Simulation summary

When the (110) surface plane of Ag5Al2 (No. 139) (4.3 Å thick) is calculated with PET-MAD-S 1.6 (machine-learned potential), the surface formation energy is 1.0 J/m².
We ran vdW-DF2 on the (100) surface plane of AsTiV (No. 129) (5.3 Å thick) (remark: doubtful: it includes the strain energy of another functional's geometry) and found that its surface formation energy is 1.6 J/m².